Simulation summary

At the r2SCAN+rVV10 level, C5H11CuNO7S (P21) shows a hole mass (at 2° from a) of 3.4 m_e, a hole mass (along b) of 5.2 m_e and a hole mass (at 2° from the normal to the ab plane) of 28 m_e.

At the r2SCAN+rVV10 level, CsPuSn2Br8 (P-1) shows a site moments (Pu) of 4.80 μB.

According to r²SCAN, CaPtSn (Pnma) has an electrons per atom (filled shells, Pt 5d) of 9.2, a band centre from the Fermi level (filled shells, Pt 5d) of -3.30 eV, an electrons per atom (filled shells, Sn 5s) of 1.6, a band centre from the Fermi level (filled shells, Sn 5s) of -7.68 eV, an electrons per atom (filled shells, Sn 5p) of 3.2 and a band centre from the Fermi level (filled shells, Sn 5p) of -2.95 eV.

At the r²SCAN level, YMn2Ga5 (I4/mmm, no. 139) (remark: metallic, and in good metals electrons carry most of the heat) shows a bulk over shear modulus of 1.38, a longitudinal sound speed of 4.89 km/s, a transverse sound speed of 2.97 km/s, a mean sound speed of 3.28 km/s, a Debye temperature of 382 K and a minimum lattice thermal conductivity of 0.92 W/(m K).

According to r2SCAN+rVV10, C14H10N4O6Zn (P-1, no. 2) has an elastic constant (C11) of 37.3 GPa, an elastic constant (C12) of 11.6 GPa, an elastic constant (C13) of 18.0 GPa, an elastic constant (C22) of 21.0 GPa, an elastic constant (C23) of 8.0 GPa and an elastic constant (C33) of 30.3 GPa.

According to r2SCAN+U, Ag3NiF6 (P21/c) has a bulk modulus of 77 GPa.

According to r²SCAN, CaMg2Zn (Cmcm, no. 63) has a reflectance (450 nm) of 81 %, a reflectance (550 nm) of 78 %, a reflectance (633 nm) of 73 % and a reflectance (650 nm) of 72 %.

At the r2SCAN+rVV10 level, La2IrCl (R-3m, no. 166) shows a plasma frequency of 2.40 eV, a rms Fermi velocity of 4.42 ×10⁵ m/s, a resistivity times mean free path of 39.7 ×10⁻¹⁶ Ω m², a lowest plasma frequency of 0.96 eV, a highest plasma frequency of 2.86 eV and a resistivity times mean free path along best axis of 28.5 ×10⁻¹⁶ Ω m².